crystal	symmetry	method	remark	result
1T-ZrSe2	-	revPBE	it relaxed far from the starting structure	highest phonon at Γ with LO-TO splitting 246 cm⁻¹
L12 ScPt3	Pm-3m	PBE0	-	net moment 0.06 μB/atom